Calculated properties

carobbiite (potassium fluoride), at 10 GPa
functional: PBEsol
electron effective mass m*: 0.52 m_0

zirconium tetrachloride [P2/c]
functional: PBE+D3(BJ)
remark: doubtful
electron effective mass m*: 3.16 m_0

CrNbO4 [Cmcm]
functional: PBEsol
remark: not the ground state
electron effective mass m*: 0.81 m_0

In5AlP6 [P-4m2], at 1.5 GPa
functional: SCAN
electron effective mass m*: 0.12 m_0

ZrSiC2 [R3m]
functional: r2SCAN
electron effective mass m*: 0.51 m_0

Al₃InN₄ [I4/mmm], -1.2% uniaxial strain along [001]
functional: PBEsol
electron effective mass m*: 0.33 m_0

Ga₃PAs₂ [P3m1], on the lattice of Al3PAs2
functional: PBEsol
electron effective mass m*: 0.04 m_0

RbAu₃S₂ [C2/m], -2.25% uniaxial strain along [010]
functional: r2SCAN
remark: doubtful
electron effective mass m*: 0.41 m_0

AlB₂P₃ [P3m1], -0.5% uniaxial strain along [0001]
functional: PW91
remark: doubtful: the gap is so narrow that the bands may be inverted
electron effective mass m*: 0.39 m_0

InGaAlN₃ [P3m1], +1.5% biaxial strain in the (0001) plane
functional: r2SCAN
electron effective mass m*: 0.18 m_0

InAlGa₂Se₆ [Cm]
functional: LDA
electron effective mass m*: 0.16 m_0

CaF2 [Fm-3m]
functional: rev-vdW-DF2
electron effective mass m*: 0.55 m_0

Pb₂HfTiO₆ [P4mm]
functional: PBE+U
electron effective mass m*: 0.33 m_0

Sc₄GeO₈ [C2/m], on the lattice of Ga4GeO8
functional: LDA
electron effective mass m*: 1.99 m_0

Sc₂CaHfO₆ [R3̄], at 3 GPa
functional: r2SCAN
remark: doubtful
electron effective mass m*: 1.43 m_0

bismuth selenobromide [Pnma], on the lattice of BiSeI
functional: PBE
electron effective mass m*: 0.36 m_0